Simulation summary

formula  space group  system  method  volume [Å³ per atom]
monoclinic Sn₃Ge₇Si₂  Cm  -  DFT-PBEsol  25.0
orthorhombic Mg₂PtPd₃  Cmmm  under biaxial strain of +2.25% in the (001) plane  DFT-r2SCAN  15.6
orthorhombic Ni₂Co₃Ru₅  Amm2  Amm2 ordering, 60% unlike pairs  MACE-MPA-0 (machine-learned potential)  12.6
CuPt-ordered InAs₀.₅Sb₀.₅  -  P = 2 GPa  DFT-r2SCAN  30.7
hexagonal TiMoS₄  P6̄m2  -  r2SCAN+D3(BJ)  18.4
Mn4Co3Ni  P4/mmm  -  DFT-r2SCAN  11.7
tetragonal ErAgTe₂  P4̄2₁m  P = 1 GPa  DFT-PBEsol  27.4
tetragonal Ta₄Pd  I4/m  -  DFT-r2SCAN  17.5